According to rev-vdW-DF2, the band of the antisymmetric Al-F stretch of F bonded to two Al (mixed with the motion of the slab's own bonds; one mode per cell) on amorphous Al2O3 with 7.2 F per nm² (1.1 nm² cell) (remark: one small patch, and a learned potential made the glass) has a mean length of the stretching bonds of 1.800 Å.

According to PBEsol on r2SCAN+rVV10 geometries, a (001) rs-MgO/rs-CaO SL (3 cation planes alternating with 1, at zero stress, P4/mmm space group, pseudo-cubic axes ordered a ≤ b) (remark: this method missed its lab check) has an optical permittivity along a of 3.51, an optical permittivity along b of 3.51 and an optical permittivity along c of 3.39.

At the r2SCAN + transition-state theory level, oxygen vacancy (V_O) in amorphous indium gallium zinc oxide with In:Ga:Zn = 1:3:2 (structure 2, 168 atoms per cell) (remark: a learned potential made the glass; not checked against measurements) shows a log10 of the defect's diffusivity in cm²/s (at 100 °C, Fermi level at the conduction band minimum, with trapping at charge 0) of -25.9, a log10 of the defect's diffusivity in cm²/s (at 200 °C, Fermi level at the conduction band minimum, with trapping at charge 0) of -20.7, a log10 of the defect's diffusivity in cm²/s (at 300 °C, Fermi level at the conduction band minimum, with trapping at charge 0) of -17.2 and a log10 of the defect's diffusivity in cm²/s (at 400 °C, Fermi level at the conduction band minimum, with trapping at charge 0) of -14.8.

According to PBE0-D3(BJ), the gas-phase reaction Al(NEtMe)3 + NH3 → Al(NH2)(NEtMe)2 + HNEtMe has a magnitude of the transition state's imaginary frequency of 1290 cm-1, a N-H distance in the transition state (breaking bond) of 1.267 Å, a Al-N distance in the transition state (breaking bond) of 1.947 Å, a N-H distance in the transition state (forming bond) of 1.363 Å and a Al-N distance in the transition state (forming bond) of 1.953 Å.

At the r2SCAN+rVV10 level, a substrate-free HfO2 film with a thickness of 6 cation layers, cut parallel to the (100) plane of the polar Pca21 crystal (polar axis ∥ c, surface O-to-Cl exchange (2 Cl per O) at a coverage of 1 exchanged O per 25 Å² on each face) (remark: not checked against measurements) shows a surface energy (mean of both faces, relative to the crystal and free HCl and H2O at 0 K) of 1.3 J/m², an energy relative to the bulk monoclinic (P21/c) phase and free HCl and H2O at 0 K of 376.6 meV per cation, an energy of the crystal that it was cut from relative to the bulk monoclinic (P21/c) phase of 44.8 meV per cation, an energy change from the bare film (per O replaced by 2 Cl, taking up HCl and giving off H2O, negative if favorable) of -1.141 eV, a magnitude of the difference between its faces' vacuum levels of 0.00 eV and a change in ionisation energy from the bare film (from the bulk band edge, mean of both faces) of 0.59 eV.

At the DFT (r2SCAN) level, an O atom (bonded to 3 In; to 4 In without the defect; 3.02 Å from the defect) at an O vacancy (charge +2; the missing O was bonded to 4 In; nearest metals In at 2.3 Å, In at 2.3 Å, In at 2.5 Å, In at 3.0 Å and In at 3.2 Å) in amorphous In-Ga mixed oxide with a molar In-to-Ga ratio of 3:1 (remark: not checked against measurements; a learned potential made the glass; includes a lasting rearrangement of the glass; without the cell's charged background, about 0.2 eV higher per unit of positive charge; with the core hole its sign may differ) shows an initial-state O 1s binding-energy shift (relative to its element's mean in the defect-free film) of 0.00 eV and an initial-state O 1s binding-energy shift (relative to the same atom without the defect) of -0.60 eV.

According to PBEsol ΔSCF on r2SCAN+rVV10 geometries, a C atom (bonded to H and 2 C; one of 2 alike) of intact adsorbed RuCp2 on bare Mo(110) surface (surface coverage 0.89 nm⁻²) (remark: its lab check passed, but had no case like this; partly dissociated, with a bond stretched by over 18%) has a core-level C 1s binding energy (from the Fermi level, calibrated to one measured line) of 284.00 eV.

According to ωB97M-V//ωB97X-D3(BJ), gaseous SnCl(NCMe) (name: (acetonitrile)chlorotin) (remark: not checked against measurements) has an adiabatic ionization energy of 5.89 eV.

According to r2SCAN+rVV10, the reaction O-[C6H15Si]* + MoCl5 → O-MoCl4* + [C6H15Si]Cl at a full inhibitor layer of (tert-butyl)(dimethylamino)dimethylsilane (bound by SiMe2(tBu)(NMe2) + H* → SiC6H15* + C2H7N; 2.1 per nm²), less one molecule per cell, on amorphous SiO2 surface with an OH density of 4.1 nm⁻² (surface cell area 1.45 nm²) (remark: not checked against measurements; one patch of a glass that a learned potential made; the slab has a lower form) has a transition-state energy (relative to the separated reactants) of 1.08 eV, an activation barrier (from the adsorbed state) of 1.86 eV, a reaction energy (from the separated reactants to the adsorbed products) of -0.46 eV and a reaction energy (from the separated reactants to the separated products) of 0.25 eV.

According to PW6B95-D3(BJ)//ωB97X-D3(BJ), the gas-phase protolysis RuCp2 + HCl → RuCpCl + CpH (remark: the same calculation in ωB97M-V missed its lab check on transition metals' reaction enthalpies) has a reaction enthalpy at 298 K of 195.8 kJ/mol.

At the transition-state theory on rev-vdW-DF2//r2SCAN+rVV10 level, the reaction SiH2CH3* → SiH(CH3)* + H* (decomposition of an adsorbed fragment; the group's H moves to a surface Si atom that is bonded to its site, and its Si atom bonds to a surface Si atom that is bonded to its site) at neighbouring atoms of two dimers in one row (Si-SiH2CH3 and Si-H) on otherwise clean Si(001)-(2×1) surface (2.36 nm² supercell) (remark: r2SCAN+rVV10 missed its lab check on barriers; a bare dimer is flat rather than buckled in some state) shows a log10 of the rate constant of crossing the barrier in s⁻¹ (400 °C) of 9.5, a log10 of the rate constant of crossing the barrier in s⁻¹ (600 °C) of 10.1, a log10 of the rate constant of crossing the barrier in s⁻¹ (800 °C) of 10.5 and a log10 of the rate constant of crossing the barrier in s⁻¹ (1000 °C) of 10.7.

According to HSE06 on r2SCAN geometries, an O atom (bonded to 2 Ga and 1 Zn; to 1 In, 2 Ga and 2 Zn without the defect; 2.43 Å from the defect) at an O vacancy (charge 0; the missing O was bonded to 1 In and 3 Ga; nearest metals Ga at 1.8 Å, Ga at 2.3 Å, Ga at 2.3 Å, In at 2.4 Å and Ga at 3.6 Å) in amorphous InGaZnO4 (remark: such values missed their lab check; a learned potential made the glass; it may ionize in a larger cell) has a quadrupole coupling C_Q of ¹⁷O of 4.09 MHz.

At the PBE0-D3(BJ)//ωB97X-D3(BJ) level, the gas-phase dissociative ionization e⁻ + SH(NEt2) → S(NEt2)⁺ + H + 2 e⁻ (remark: not checked against measurements) shows a thermochemical threshold energy at 0 K of 10.28 eV.

At the r2SCAN-D4//ωB97X-D3(BJ) level, vapor-phase SiH2Cl2 addition to WOCl4 producing W(SiH2ClO)Cl5 (remark: not checked against measurements) shows a reaction enthalpy at 298 K of -11.8 kJ/mol.

At the DD-RSH-CAM level, a lanthanum substitutional on silicon in alpha-Si3N4 (6c site, 4-fold coordinated by nitrogen, average site–N distance 1.74 Å) (remark: this charge state isn't settled) shows a distance from the La atom to its nearest neighbour, N (charge +3) of 2.33 Å, a displacement of the La atom from the lattice site (charge +3) of 2.26 Å, a distance from the La atom to its nearest neighbour, N (charge +2) of 2.32 Å, a displacement of the La atom from the lattice site (charge +2) of 2.23 Å, a distance from the La atom to its nearest neighbour, N (charge 0) of 2.34 Å and a displacement of the La atom from the lattice site (charge 0) of 2.18 Å.

According to DFT (PBEsol), the Σ3 (11-1)/(-1-15)[1-10] asymmetric tilt grain boundary in diamond-cubic C (remark: from thin grains and few k-points, so it can be tenths of an eV off; the two grains' band edges are offset, which narrows the gap; a lower structure may exist; the boundary was relaxed in a higher electronic state) has a highest occupied level relative to the bulk valence band maximum of 0.21 eV and a lowest empty level relative to the bulk conduction band minimum of -2.87 eV.

At the RPBE//rev-vdW-DF2 level, the surface step Nb(CO)(ads) → Nb(ads) + CO(ads) on NbSi2(10-12) with Si termination (remark: the surface itself rearranges) shows an activation barrier from the adsorbed reactant of 0.50 eV.

At the DFT (r2SCAN) level, a Zn atom (with a share of the trapped electrons; neighbours O at 1.96 and 1.96 Å; nearest metal Zn at 2.47 Å; 1.36 Å from the defect) at an O vacancy (charge 0; the missing O was bonded to 4 Zn; nearest metals Zn at 1.4 Å, Zn at 1.7 Å, Zn at 2.1 Å, Zn at 2.5 Å and Zn at 3.6 Å) in amorphous In-Zn oxide (In:Zn = 1:5) (remark: not checked against measurements; a learned potential made the glass; with the core hole its sign may differ) shows an initial-state Zn 1s binding-energy shift (relative to its element's mean in the defect-free film) of 1.42 eV and an initial-state Zn 1s binding-energy shift (relative to the same atom without the defect) of 1.27 eV.

At the optB88-vdW//rev-vdW-DF2 level, atomic B on Rh(111) (remark: the same calculation in rev-vdW-DF2 missed its lab check) shows a formation energy (against BH3(g) and H2(g)) of -1.14 eV.

At the PBE0-D3(BJ) level, gaseous NbH(NMe2)4 shows a dipole moment of 1.73 D, a HOMO energy of -5.71 eV, a computed HOMO-LUMO gap of 5.35 eV, a zero-point energy of 878.6 kJ/mol, a standard entropy at 298 K of 616 J/(mol K) and a harmonic wavenumber of the strongest infrared band of 2970 cm-1.

At the r2SCAN+rVV10 level, Ar/1H-WS2 (one Ar atom, free-standing monolayer, one top-side V_S) (in its physisorption well on the upper side) shows a height above the sheet's mid-plane of 4.07 Å, a lateral distance from the defect's centre of 0.03 Å, a Bader charge of Ar of -0.01 e, a shortest distance from the guest Ar to the sheet's W of 4.41 Å, a shortest distance from the guest Ar to the sheet's S of 3.91 Å and a largest displacement of an atom of the sheet of 0.01 Å.

At the DFT (r2SCAN) level, one N atom replacing one O atom in amorphous In-Ga-Zn oxide (In:Ga:Zn atomic ratio 3:1:1) (fourfold O site in the pristine host, with Ga at 2.00 Å and In at 2.19, 2.32 and 2.34 Å) (remark: a learned potential made the glass; not checked against measurements, and a related check on crystals missed; a single hole may be bound too weakly; one site in one model) shows an effective correlation energy U of 0.17 eV.

At the optB88-vdW//rev-vdW-DF2 level, Ti(C2H5)F3 adsorbed on Al-terminated γ-TiAl(110) (remark: the same calculation in rev-vdW-DF2 missed its lab check) shows a formation energy (against Ti(s), CH4(g), HF(g) and H2(g)) of -5.65 eV.

At the DFT (r2SCAN) level, a nitrogen substitutional on oxygen adjacent to a carbon substitutional on oxygen in Hf1 O4 Zr1 [Pc] (chemically ordered alloy, most stable configuration at every charge state) (remark: the supercell may bias an open shell's anisotropy; not checked against measurements) shows a lowest principal value of the elastic dipole (positive if it expands the crystal) (charge 0) of -11.6 eV, a middle principal value of the elastic dipole (positive if it expands the crystal) (charge 0) of 8.1 eV and a highest principal value of the elastic dipole (positive if it expands the crystal) (charge 0) of 17.5 eV.

At the ωB97X-D3(BJ) level, gaseous NiF2 (name: nickel difluoride) shows a zero-point energy of 0.103 eV.

At the r2SCAN ΔSCF level, a Zn atom (with a share of the trapped electrons; neighbours O at 2.00, 2.01 and 2.04 Å; nearest metal Zn at 2.59 Å; 1.8 Å from the defect) at an O vacancy (charge 0; the missing O was bonded to 1 In and 3 Zn; nearest metals Zn at 1.4 Å, Zn at 1.8 Å, Zn at 1.9 Å, In at 2.3 Å and Zn at 3.0 Å) in amorphous In-Zn oxide (In:Zn = 1:1) (remark: not checked against measurements; a learned potential made the glass) shows a core-level Zn 2p binding-energy shift (relative to its element's mean in the defect-free film) of 0.17 eV.

At the transition-state theory with Eckart tunneling on PBE0-D3(BJ)//ωB97X-D3(BJ) level, the gas-phase protolysis MoH2Cp2 + HCl → MoHCp2Cl + H2 (remark: the same calculation in ωB97M-V missed its lab check on rates) shows a log10 of the rate constant in cm³ molecule⁻¹ s⁻¹ (100 °C, high-pressure limit) of -27.7, a log10 of the rate constant in cm³ molecule⁻¹ s⁻¹ (200 °C, high-pressure limit) of -24.5, a log10 of the rate constant in cm³ molecule⁻¹ s⁻¹ (300 °C, high-pressure limit) of -22.4 and a log10 of the rate constant in cm³ molecule⁻¹ s⁻¹ (400 °C, high-pressure limit) of -20.9.

According to RPBE//rev-vdW-DF2, the decomposition of SiH3N(CH3)2* into N(CH3)2* + SiH3* on the Si-terminated (021) facet of TiSi2 in the C49 structure (cell axes a < c < b) (remark: not checked against measurements; the surface itself rearranges) has a reaction energy (each species adsorbed separately) of -0.65 eV.

At the B3LYP-D4/C-PCM with no outer waters level, [MoCl5(H2O)](aq) (octahedrally coordinated, doublet spin state) shows a shortest bond length from Mo to Cl of 2.277 Å, a longest bond length from Mo to Cl of 2.348 Å and a bond length from Mo to water of 2.193 Å.

According to HSE06 on r2SCAN+rVV10 geometries, Gd-doped layered hexagonal Al0.75Sc0.25N (12.5% of cation sites, layers held flat) (fully relaxed Al30Sc12Gd6N48 supercell, one special quasi-random structure) (remark: this method missed its lab check; 4f levels left out) has a computed band gap (counting any defect levels) of 2.5 eV.

At the DFT-LDA level, Sc-doped, O-deficient anatase TiO2 (2 Sc_Ti + 1 V_O in 8 f.u.) (lowest in energy of the arrangements tried, cell shape and volume relaxed, space group P1, parent anatase cell axes with a ≤ b) (remark: the same calculation in r2SCAN+rVV10 missed its lab check; the anatase cell is probably only metastable; the anatase cell is partly reconstructed) shows a soft-mode frequency along a of 402 cm-1, a soft-mode frequency along b of 351 cm-1, a soft-mode frequency along c of 55 cm-1, a soft-mode share of the ionic permittivity along a of 0.21, a soft-mode share of the ionic permittivity along b of 0.12 and a soft-mode share of the ionic permittivity along c of 0.10.

At the r2SCAN-D4/SMD//B3LYP-D4 level, the aqueous cleavage of the Si-Si bond of SiH2(OH)-SiH2PH2 (a cluster model of phosphorus-doped silicon) by F⁻ (3 additional explicit water molecules, 1 M etchant, associative mechanism) (remark: this method missed its lab check) shows a Gibbs energy of the product complex relative to the separated reactants (25 °C) of -59.6 kJ/mol.